First-principles data

Crystal, Space group, System, Functional, Remark, Result
α-cristobalite SiO2(101) with 4.9 single silanols per nm², -, "reaction O-Ge(OEt)3* + H2O → O-Ge(OH)(OEt)2* + EtOH (co-reactant's ligand exchange; following O-H* + Ge(OEt)4 → O-Ge(OEt)3* + EtOH; the grafted Ge is bonded to one O of the surface), 1.63 nm² cell", rev-vdW-DF2//r²SCAN+rVV10, r2SCAN+rVV10 missed its lab check on barriers; a higher saddle may lie on the way, "activation barrier (from the adsorbed state) 0.87 eV; transition-state energy (relative to the separated reactants) 0.15 eV; reverse barrier (from the adsorbed products) 0.60 eV; overall barrier (largest rise from any state to a later one, desorption included) 1.10 eV"
alpha-aluminium oxide, R-3c, "complex formed by a carbon dopant on an aluminum site and a zirconium dopant on an aluminum site, charge -1, spin 1/2, about C1 symmetry, nucleus: O with 1 C at 1.28 Å and 3 Al at 1.90 to 2.23 Å, 1.28 Å from the atom with the most spin", HSE06 hybrid DFT, this charge is never the stable one, isotropic ¹⁷O hyperfine coupling a -9.51 MHz; axial ¹⁷O hyperfine coupling b (A∥ = a + 2b) -15.7 MHz; net spin on the atom (in its Voronoi cell) 0.082 electrons; net s spin on the atom (in its PAW sphere) 0.001 electrons; net p spin on the atom (in its PAW sphere) 0.047 electrons
monoclinic HfO2, P21/c, "Ta on Hf's site next to interstitial H, charge -1, spin 1/2, about C1 symmetry, nucleus: O with 2 Hf at 2.02 to 2.12 Å and 1 Ta at 2.07 Å, 2.07 Å from the atom with the most spin", HSE06 hybrid DFT, -, isotropic ¹⁷O hyperfine coupling a 5.11 MHz; axial ¹⁷O hyperfine coupling b (A∥ = a + 2b) -3.31 MHz; quadrupole coupling eQVzz/h of ¹⁷O -1.34 MHz; field-gradient asymmetry η 0.71; net spin on the atom (in its Voronoi cell) 0.041 electrons; net s spin on the atom (in its PAW sphere) -0.001 electrons